Computed values

TiTaNb2 (P4mm) / PET-OMat-S (machine-learned potential) / formation energy from the elements 0.0 eV/atom
Mg<sub>4</sub>Ag<sub>3</sub>AuSb<sub>4</sub> (No. 215) / PET-OMAD-S (machine-learned potential) / formation energy from the elements -0.3 eV/atom
TiGa3 (P4/mmm) / GGA-PBEsol / formation energy from the elements -0.2 eV/atom
HfSnS<sub>4</sub> (No. 82) / GGA-PBEsol / formation energy from the elements -0.7 eV/atom